BiSbSTe2 [R3m] / PET-MAD-S 1.6+D3(BJ) (machine-learned potential) / elastic tensor component C44: 20.84 GPa / Poisson's ratio νH in the Hill approximation: 0.264
β-Ge3N4 [P63/m] / SevenNet-l3i5 (machine-learned potential) / elastic tensor component C44: 62.03 GPa
Ti2N [P-3m1] / SevenNet-0 (machine-learned potential) (remark: doubtful: the cell is unstable against strain in DFT) / elastic tensor component C44: 41.56 GPa / Poisson's ratio νH in the Hill approximation: 0.277 / polycrystalline longitudinal sound velocity: 6.628 km/s / polycrystalline shear wave velocity: 3.682 km/s / Debye temperature from elastic wave velocities: 527.6 K
Co2NiCu2 [R3m] / EAM (force field) / elastic tensor component C44: 53.55 GPa
MgHfO3 (magnesium hafnate) [R3m] / PBE / elastic tensor component C44: -0.02 GPa
Lu3GaO6 [R3] / MACE-MPA-0+D3(BJ) (machine-learned potential) / elastic tensor component C44: 73.33 GPa / Poisson's ratio νH in the Hill approximation: 0.312 / polycrystalline longitudinal sound velocity: 5.263 km/s / polycrystalline shear wave velocity: 2.749 km/s / Debye temperature from elastic wave velocities: 395.4 K
Pb2SnCd2Se5 [R3m] / PET-MAD-S 1.6 (machine-learned potential) / elastic tensor component C44: 26.77 GPa
Ir3Si [Pm-3m], on the lattice of Ni3Si / PBE / elastic tensor component C44: 481.6 GPa / Poisson's ratio νH in the Hill approximation: 0.337 / polycrystalline longitudinal sound velocity: 7.762 km/s / polycrystalline shear wave velocity: 3.849 km/s / Debye temperature from elastic wave velocities: 582.5 K
Cs2LiInBr6 [P4/mmm] / MACE-MPA-0 (machine-learned potential) / elastic tensor component C44: 4.17 GPa
W7Ta [P-4m2] / EAM (force field) / elastic tensor component C44: 99.90 GPa / Poisson's ratio νH in the Hill approximation: 0.292 / polycrystalline longitudinal sound velocity: 4.847 km/s / polycrystalline shear wave velocity: 2.628 km/s / Debye temperature from elastic wave velocities: 340.9 K
W (tungsten) [Im-3m] / SCAN / elastic tensor component C44: 138.4 GPa / Poisson's ratio νH in the Hill approximation: 0.301 / polycrystalline longitudinal sound velocity: 5.276 km/s / polycrystalline shear wave velocity: 2.813 km/s / Debye temperature from elastic wave velocities: 375.5 K [experimental value: C44 161 GPa (bcc, single crystal, 298 K), Poisson's ratio 0.29 (wire), longitudinal speed of sound 5410 m/s (polycrystal, drawn), transverse speed of sound 2870 m/s (bcc), Debye temperature 400 K (calorimetric, low-temperature limit)]
HfSi5N8 [R-3m] / MACE-MPA-0 (machine-learned potential) / elastic tensor component C44: 191.4 GPa